According to transition-state theory on HSE06-D3(BJ)//r2SCAN+rVV10 with a CCSD(T) cluster correction, the reaction O-GaEt(OH)* + H2O → O-Ga(OH)2* + C2H6 (co-reactant's ligand exchange; following O-H* + GaEt3 → O-GaEt2* + C2H6 and then O-GaEt2* + H2O → O-GaEt(OH)* + C2H6; the grafted Ga is bonded to one O and one OH of the surface) on α-cristobalite SiO2(101) surface with 4.9 single silanol groups/nm² (1.63 nm² supercell) (remark: r2SCAN+rVV10 missed its lab check on barriers; a higher saddle may lie on the way) has a common logarithm of the reaction rate in s⁻¹ per open site under 1 Torr of reactant gas at 200 °C of -9.5, a common logarithm of the reaction rate in s⁻¹ per open site under 1 Torr of reactant gas at 300 °C of -7.4, a common logarithm of the reaction rate in s⁻¹ per open site under 1 Torr of reactant gas at 400 °C of -5.9, a log10(kf/s⁻¹) at 100 °C starting from the adsorbed pre-reaction complex of -13.1, a log10(kf/s⁻¹) at 200 °C starting from the adsorbed pre-reaction complex of -7.5 and a log10(kf/s⁻¹) at 300 °C starting from the adsorbed pre-reaction complex of -3.8.